Calculated properties

Formula & Symmetry & Case & Method & Remark & Result \\
\hline
B_i at the Σ5 (210)[001] STGB of CsCl-type NiAl & - & Γ = 1/0.73 atoms/nm² & r²SCAN & not checked against measurements & segregation energy from an interstitial site in bulk NiAl (negative if bound) (most stable site) -3.28 eV \\
aqueous cleavage of the Si-N bond of Si(NH2)3-NH2 (a cluster model of silicon nitride) by HO2⁻ (keeping its O-O bond) & - & 3 added explicit waters, c(etchant) = 1 mol/L, along the associative path & r²SCAN-D4/SMD//B3LYP-D4 & this method missed its lab check & Gibbs energy of the reactant complex relative to the separated reactants (25 °C) 9.9 kJ/mol; Gibbs energy of the first transition state relative to the separated reactants (Si-O forms, 25 °C) 43.6 kJ/mol; Gibbs energy of the first intermediate relative to the separated reactants (adduct, 25 °C) 29.2 kJ/mol; Gibbs energy of the second intermediate relative to the separated reactants (adduct, 25 °C) 2.7 kJ/mol; Gibbs energy of the third intermediate relative to the separated reactants (adduct, 25 °C) 5.5 kJ/mol; Gibbs energy of the third transition state relative to the separated reactants (Si-N breaks, 25 °C) 12.2 kJ/mol \\
amorphous Si3N4 film surface with NH2 and NH site densities of 4.3 and 4.3 nm⁻², respectively & - & reaction [C2H3O2]* + Ru(PhEt)(Et-chd) → [C2H3O2]Ru(PhEt)* + Et-chd (Ru(PhEt)(Et-chd) = (1-ethyl-1,4-cyclohexadiene)(ethylbenzene)ruthenium) at a full inhibitor layer of acetic acid (bound by AcOH + NH2* → C2H3O2* + NH3; 4.3 per nm²), supercell area 1.16 nm², p_gas = 10 Pa & transition-state theory on ωB97M-V//r²SCAN+rVV10 & not checked against measurements; from a constrained structure, not a true saddle; its edge-sharing tetrahedra may be unusually reactive; one patch of a glass that a learned potential made; the products lie above the transition state; the slab has a lower form; with estimated vibrations & log10 of the reaction probability per collision (250 °C) -19.5 \\
wurtzite-type AlN with magnesium substituted on 6.25% and molybdenum on 2.08% of the cation sites & - & stress-free, Al44Mg3MoN48 SQS supercell, one configuration & PBEsol & - & longitudinal sound speed along c at open circuit 10.15 km/s \\
pristine Ru(0001) & - & isopropoxodimethylaluminium adsorbed on a full inhibitor layer of acetic acid (bound by AcOH → C2H3O2* + ½ H2; 7.6 per nm²), 1.57 nm² of surface per supercell & transition-state theory on rev-vdW-DF2//r²SCAN+rVV10 & not checked against measurements; the inhibitors move aside, over an unknown barrier; with estimated vibrations & Arrhenius activation energy of molecular desorption (250 °C) 0.83 eV; log10 of the rate constant of molecular desorption in s⁻¹ (150 °C) 9.7; log10 of the rate constant of molecular desorption in s⁻¹ (250 °C) 11.6; log10 of the rate constant of molecular desorption in s⁻¹ (350 °C) 12.9 \\
amorphous SiO2 with 4.1 OH per 100 Å² of surface & - & bis(ethylbenzene)molybdenum adsorbed on a full inhibitor layer of (dimethylamino)trimethylsilane (bound by SiMe3(NMe2) + H* → SiC3H9* + C2H7N; 2.8 per nm²), less one molecule per cell,, supercell area 1.45 nm², p_gas = 10 Pa & transition-state theory on r²SCAN+rVV10 & not checked against measurements; one patch of a glass that a learned potential made; the slab has a lower form; with estimated vibrations & log10 of the equilibrium fractional coverage by the intact molecule, ignoring reactions (250 °C) -7.1 \\
reaction Rh(MeCp)(chd)* → Rh(cyclo[C(CH2)CHCHCHCH])(chd)* + H* on Rh(211) & - & chd: 1,3-cyclohexadiene & rev-vdW-DF2 & - & C-H distance in the transition state (breaking bond) 1.52 Å; magnitude of the transition state's imaginary frequency (rigid slab) 820 cm-1; net Bader charge on the adsorbate in the transition state -0.05 e; zero-point correction to the forward barrier -0.14 eV \\
amorphous In-Ga-Zn-O (In:Ga:Zn = 1:4:1) & - & Zn atom (neighbours O at 1.95, 2.01, 2.05 and 2.26 Å; nearest metal Ga at 2.81 Å; 1.78 Å from the defect) at an O vacancy (charge +1; the missing O was bonded to 2 Ga and 1 Zn; nearest metals Zn at 1.8 Å, Ga at 1.8 Å, Ga at 2.3 Å, Zn at 3.5 Å and In at 3.6 Å) & LAK on r²SCAN geometries & a learned potential made the glass; this form is never the stable one in HSE06 & net s spin on the atom (in its PAW sphere) 0.033 electrons; net p spin on the atom (in its PAW sphere) 0.043 electrons; net d spin on the atom (in its PAW sphere) 0.017 electrons \\
lutetium cobalt carbide (LuCoC2) & Amm2 & r2SCAN-optimized geometry with lattice parameters a < b < c & r²SCAN & - & ballistic conductance per area (across the (111) plane) 0.392 ×10¹⁵ S/m² \\
gas-phase reaction Te(iBu)Cl → TeCl + iBu & - & - & PBE0-D3(BJ) & - & Te-C distance to the leaving ligand in the reactant 2.139 Å; total Wiberg-Mayer bond order to the leaving ligand 0.97; relaxed force constant of the bond that breaks 204 N/m; Bader charge on the leaving ligand in the reactant -0.14 e; electronic dissociation energy to unrelaxed fragments 279 kJ/mol \\
rutile-type TiO2–SnO2 superlattice with (001) interfaces & - & 7 and 1 cation planes in turn, stress-free, space group Pmna, the ideal rutile cell's axes a ≤ b & PBEsol & the same calculation in r2SCAN+rVV10 missed its lab check; undoped rutile TiO2 comes out much too soft & soft-mode frequency along a 53 cm-1; soft-mode frequency along b 53 cm-1; soft-mode frequency along c 72 cm-1; soft-mode share of the ionic permittivity along a 0.19; soft-mode share of the ionic permittivity along b 0.19; soft-mode share of the ionic permittivity along c 0.72 \\
melt-quenched amorphous InGaZnO4 (quench rate 3 K/ps) & - & In atom (bonded to 6 O at 2.10 to 2.59 Å), pristine, quenched model 1 & r²SCAN & such values missed their lab check, which had only other elements; a learned potential made the glass & quadrupole coupling C_Q of ¹¹⁵In -260 MHz; field-gradient asymmetry η 0.22 \\
wurtzite AlN & P63mc & Ge dopant on an Al site, net spin moment: 0 μB for charge +1, 1 μB for charge 0 & HSE06 & one charge is never the lowest (negative U) & transition level above valence band (+1/0) 5.24 eV; transition level below conduction band (+1/0) 0.35 eV \\
amorphous SiOCN containing 11 atomic percent hydrogen (modeled as Si40O40N18C10H14) & - & one triplet O2 molecule, bottleneck site of one cell, centred 1.34 Å from the nearest atom of the original gas-free glass, encircled by 10 Si, 4 C and 6 O ring atoms, nearest contact oxygen to hydrogen at 2.14 Å & r²SCAN+rVV10 & not checked against measurements; the glass is a bond-switching model; the search can miss sites where the gas takes an electron or reacts; the barrier is only a lower bound for its path & barrier to permeation (highest point of the easiest path through the glass, relative to the free gas) 0.46 eV; barrier to diffusion (highest point of the easiest path through the glass, relative to the lowest site) 0.79 eV; zero-point correction to the barrier to permeation 0.04 eV \\
RhCl5(H2O)²⁻ (aq) & - & octahedrally coordinated, singlet spin state & ωB97M-V/SMD//B3LYP-D4 with no outer waters & - & HOMO energy -8.944 eV; LUMO energy (may be a diffuse state) 0.049 eV; continuum solvation energy -727.0 kJ/mol; dipole moment (about the center of mass) 7.54 D \\
pristine Mo(110) & - & reaction Mo(NMe2)4 → C8H23MoN4* + H* (by C-H scission; Mo(NMe2)4 = tetrakis(dimethylamido)molybdenum), 1.12 nm² of surface per supercell & r²SCAN+rVV10 & not checked against measurements; other bonds change too & reaction energy (from the separated reactants to the adsorbed products, with the surface annealed) -5.67 eV \\